r²SCAN+rVV10 run on BeBrF in No. 14 finished: nearest-neighbour Be–F distance = 1.53 Å, nearest-neighbour Be–Br distance = 2.20 Å
DFT (r2SCAN) run on RhAgF4 in No. 15 finished: nearest-neighbour Rh–F distance = 1.94 Å, nearest-neighbour Ag–F distance = 2.28 Å
DFT (r2SCAN) run on K2Ga2As2O7 in P-3m1 finished: nearest-neighbour Ga–O distance = 1.76 Å, nearest-neighbour As–O distance = 1.78 Å, nearest-neighbour K–O distance = 2.90 Å
DFT (r2SCAN) run on Sr2Cu3O4I2 in I4/mmm finished: nearest-neighbour Cu–O distance = 1.95 Å, nearest-neighbour Sr–O distance = 2.61 Å, nearest-neighbour Sr–I distance = 3.35 Å
DFT (r2SCAN) run on In2Nb13 in No. 2 finished: shortest Nb–Nb distance = 2.72 Å, nearest-neighbour Nb–In distance = 2.89 Å
DFT (r2SCAN) run on KPH4 in No. 63 finished: shortest H–H distance = 0.75 Å, nearest-neighbour P–H distance = 1.43 Å, nearest-neighbour K–H distance = 2.86 Å
DFT (r2SCAN) run on Al3MnY3Si2 in No. 189 finished: nearest-neighbour Mn–Al distance = 2.68 Å, nearest-neighbour Al–Si distance = 2.70 Å, nearest-neighbour Y–Mn distance = 2.87 Å
DFT (r2SCAN) run on Pt2Rh2Co3 in No. 12 finished: nearest-neighbour Co–Pt distance = 2.54 Å, nearest-neighbour Co–Rh distance = 2.60 Å
r²SCAN+rVV10 run on Li3Cs2Br5 in No. 12 finished: nearest-neighbour Li–Br distance = 2.48 Å, nearest-neighbour Cs–Br distance = 3.56 Å
r²SCAN+rVV10 run on Tl8SI3Cl3 in No. 166 finished: nearest-neighbour Tl–S distance = 3.00 Å, nearest-neighbour Tl–Cl distance = 3.17 Å, nearest-neighbour Tl–I distance = 3.45 Å
r²SCAN+rVV10 run on YKGe2Cl8 in No. 2 finished: nearest-neighbour Ge–Cl distance = 2.29 Å, nearest-neighbour Y–Cl distance = 2.60 Å, nearest-neighbour K–Cl distance = 3.03 Å
DFT (r2SCAN) run on Cu2ScYAs4 in No. 99 finished: nearest-neighbour Cu–As distance = 2.48 Å, shortest As–As distance = 2.71 Å, nearest-neighbour Sc–As distance = 2.87 Å, nearest-neighbour Y–As distance = 2.92 Å
r²SCAN+rVV10 run on FrFeP in C2/m finished: nearest-neighbour Fe–P distance = 2.32 Å, nearest-neighbour Fr–P distance = 3.52 Å
DFT (r2SCAN) run on CaMn4Ga8 in I4/mmm finished: nearest-neighbour Mn–Ga distance = 2.59 Å, nearest-neighbour Ca–Ga distance = 3.01 Å
DFT (r2SCAN) run on SnRh2La in No. 194 finished: nearest-neighbour Rh–Sn distance = 2.69 Å, nearest-neighbour La–Rh distance = 3.08 Å
r²SCAN+rVV10 run on Bi2Y4PTe in No. 10 finished: nearest-neighbour Y–P distance = 2.89 Å, nearest-neighbour Y–Bi distance = 3.04 Å, nearest-neighbour Y–Te distance = 3.07 Å